Calculated properties

Task: estimate the r²SCAN result for InGa₃Se₅ in P1.
Answer: crystal density 4.79 g/cc, energy above the convex hull of competing phases 32 meV/atom and cohesive energy of the solid 3.29 eV atom⁻¹

Task: estimate the a fit to the RPA's screening (on r2SCAN's bands) result for Cs₂AgVSe₄ in Fddd.
Answer: inverse range of the dielectric screening 1.16 Å⁻¹

Task: estimate the HSE06 result for In4AsP3 in Pmn21.
Answer: computed minimum direct energy gap 1.22 eV and bandgap calculated with spin–orbit coupling (SOC) 1.16 eV

Task: estimate the r²SCAN result for EuTa₇O₁₉ in P6̄c2.
Answer: elastic shear modulus 49 GPa and Young's modulus 135 GPa

Task: estimate the r²SCAN result for Si3P4 in I-42m.
Answer: magnetization M 0.00 μB per atom

Task: estimate the r²SCAN result for Ti₉C₆Sb₂ in C2/m (remark: the magnetic order is undecided).
Answer: highest magnetic moment on any atom 0.06 μB, magnetization 0.03 T, magnitude of the spin polarization at the Fermi level 16 % and min(E_non-FM) − EFM 0.6 meV per magnetic atom

Task: estimate the HSE06 result for Li₂CeCl₆ in P4₂/mnm.
Answer: computed bandgap 2.72 eV

Task: estimate the r²SCAN result for YHgInS₄ in Imma.
Answer: computed minimum direct energy gap 0.97 eV

Task: estimate the r2SCAN+rVV10 result for the (110) surface of zinc-blende InP in F-43m.
Answer: ionization potential 5.41 eV
As measured, it has an ionisation energy of 5.77 eV (single crystal, (110) face, 1x1 surface).

Q: What does r²SCAN give for Ag₂BiCu₄O₈ in P2/m?
A: The V/N is 12.9 Å³ per atom.

Q: What does r²SCAN give for TiV2Tc2 in I4/mmm?
A: The bulk elastic modulus is 230 GPa.

Task: estimate the r²SCAN result for CuZn₂AlS₄ in Pc.
Answer: computed bandgap 2.24 eV

Task: estimate the r2SCAN, against HSE06's band edges result for Be_{Al} in InGaAl₂N₄ in I4̄.
Answer: donor transition level below the conduction band minimum 3.05 eV, defect acceptor level above the valence band edge 1.02 eV and deepest defect transition level, from the nearer of the VBM and CBM 1.02 eV

Task: estimate the r²SCAN result for copper tantalum telluride (Cu₃TaTe₄) in P4̄3m.
Answer: V/N 26.5 Å³ per atom

Task: estimate the r2SCAN+rVV10 result for the (211) face of Ca₃B₂N₄ in Pm3̄m.
Answer: ionization potential 3.35 eV

Q: What does r2SCAN+rVV10 give for the (010) face of SrLa₅ZnW₂O₁₃Cl₅ in P1̄?
A: The specific surface energy is 0.79 J/m2.